Within HSE06 hybrid DFT, Mg7CuO8 (space group P4/mmm) is found to have a net magnetic moment μ of 0.06 Bohr magnetons per atom.